Calculated properties

Y3Co intermetallic in Pnma, (001) face, t_film = 9.3 Å
functional: HSE06 hybrid DFT
DOS near EF (about ±0.2 eV): 0.879 states/eV per atom

PtAuGa2 intermetallic in Pmc2_1, (110) face, t_film = 9.3 Å
functional: r2SCAN meta-GGA
average nearest-neighbour interatomic distance: 2.492 Å
extent of the slab's atomic coordinates along the surface normal: 7.698 Å
minimum atomic pair distance r_min: 2.452 Å

La3PAs2 in Immm, (100) face, t_film = 8.6 Å
functional: WC
remark: doubtful: it includes the strain energy of another functional's geometry
specific surface energy: 1.23 J m⁻²

ordered Ga0.75Al0.25As in P2_1, neutral Ga interstitial, 64-atom supercell, elemental reference states
functional: PET-OMat-S (machine-learned potential)
formation energy E_f: 1.85 eV

ordered CdS0.8Se0.2 in I-4
functional: DFT (PBEsol)
V/N: 25.2 A^3/atom

YbRu2Si2 in I4/mmm, (100) surface, 4.1 Å film
functional: r2SCAN meta-GGA
average nearest-neighbour interatomic distance: 2.453 Å
extent of the slab's atomic coordinates along the surface normal: 2.145 Å
minimum atomic pair distance r_min: 2.319 Å

CaCuW2O8 in P-1, neutral H interstitial, 36-atom cell
functional: vdW-DF-C09
remark: doubtful: the run may have ended in a false, metastable or unconverged electronic or spin state
total spin magnetic moment of the cell: 0.000 μ_B
max. atomic spin moment ms: 0.000 μ_B

FeCoGa2 in P4/mmm, neutral Ga vacancy, 32-atom cell
functional: r2SCAN meta-GGA
remark: doubtful
total spin magnetic moment of the cell: 24.49 μ_B

NpTe in Fm-3m, (110) surface, 6.5 Å film
functional: DFT (PBEsol)
remark: doubtful
spin polarization ratio near the Fermi energy: 88.26 %

BaTiNiP2 in I-4m2, neutral Ni-on-Ti antisite, 25-atom cell
functional: DFT (PBEsol)
remark: doubtful
total spin magnetic moment of the cell: 0.295 μ_B
max. atomic spin moment ms: 0.052 μ_B

Sc2AsSe in P4/mmm, neutral Se vacancy, 32-atom cell
functional: r2SCAN meta-GGA
average outward movement of the atoms coordinating the defect site: 0.024 Å
maximum host-atom displacement: 0.032 Å

yttrium zinc germanide (YZn2Ge2) in Cmcm, (001) face, t_film = 4.0 Å
functional: HSE06 hybrid DFT
remark: doubtful: it includes the strain energy of another functional's geometry
specific surface energy: 0.86 J m⁻²

actinium iridium hydride (AcIrH6) in R-3m, Zr substitutional on Ac, 1/4 substitution
functional: PBEsol+SOC
remark: doubtful
total spin magnetic moment of the cell: 0.406 μ_B
max. atomic spin moment ms: 0.288 μ_B
highest atom-resolved orbital moment mL in absolute value: 0.007 μ_B

InAl3As3Sb in Cm, (010) face, t_film = 10.4 Å
functional: vdW-DF-cx
VBM depth below vacuum: 5.22 eV

RuIr in P-6m2
functional: HSE06 hybrid DFT
computed band gap: 0.00 eV

In6Ga2TeSe7, sheet
functional: DFT (PBEsol)
remark: doubtful
VBM depth below vacuum: 5.83 eV

MgY2 intermetallic in P4/mmm, (110) face, t_film = 10.3 Å
functional: DFT (PBEsol)
specific surface energy: 1.02 J m⁻²

W3Si4 in I4/mmm, (100) surface, 6.3 Å film
functional: r2SCAN meta-GGA
electron work function: 4.54 eV

ZrS3 in P21/m, I substituting for S (site 2 of 3), 1 in 24
functional: MS-PBEl
remark: doubtful
total spin magnetic moment of the cell: 0.331 μ_B
max. atomic spin moment ms: 0.093 μ_B

kesterite copper zinc germanium sulfide in I-4, Pt substitutional on Zn, 1/5 substitution
functional: MACE-MPA-0 (machine-learned potential)
ΔE_sub: 1.62 eV

WMo2Ru5 in Fmm2
functional: DFT (PBEsol)
V/N: 14.1 A^3/atom

double perovskite cesium sodium yttrium chloride, neutral H interstitial defect, 30-atom supercell, elemental reference states
functional: DFT-LDA
remark: doubtful: it includes the strain energy of another functional's geometry
formation energy E_f: 2.49 eV

magnesium iodide in R-3m, two-dimensional structure, 1-layer
functional: HSE06+D3
electron affinity (EA): 2.46 eV

NiPtO4 in P2/m
functional: RPA@r2SCAN
formation energy referenced to the P-3m1 phases of NiO2 and PtO2: 36.30 meV per atom

Y2Ni2Sn intermetallic in Immm
functional: HSE06 hybrid DFT
remark: doubtful: it includes the strain energy of another functional's geometry
formation energy: -0.65 eV atom⁻¹

hafnium niobium carbide (Hf2Nb4C3) in C2/m
functional: r2SCAN meta-GGA
V/N: 14.7 A^3/atom

ScTi2Al4 in I4/mmm, neutral Ti vacancy, 28-atom cell
functional: r2SCAN meta-GGA
average outward movement of the atoms coordinating the defect site: -0.037 Å
maximum host-atom displacement: 0.098 Å

SrMg2SnSi in I4mm
functional: v2-sregTM
DOS near EF (about ±0.2 eV): 0.330 states/eV per atom

BaZn2InSn intermetallic, (100)-cut slab, roughly 9 angstroms thick, using the ordered phase's crystallographic axes, outermost indium atoms replaced by silver
functional: DFT (PBEsol)
DOS near EF (about ±0.2 eV): 0.433 states/eV per atom

calcium lanthanum nitride (CaLa4N4) in I4/m, (100) face, t_film = 8.2 Å
functional: DFT (PBEsol)
specific surface energy: 0.69 J m⁻²

rhombohedral bismuth telluride, S substitutional on Te (3-fold site), 1/21 substitution
functional: r2SCAN+D3(BJ)
ΔE_sub: -0.15 eV

yttrium iridium platinum silicide (Y2Ir3PtSi4) in P-4m2, neutral Ir vacancy defect (4-fold site), 30-atom supercell, elemental reference states
functional: DFT-LDA
remark: doubtful: it includes the strain energy of another functional's geometry
formation energy E_f: 2.20 eV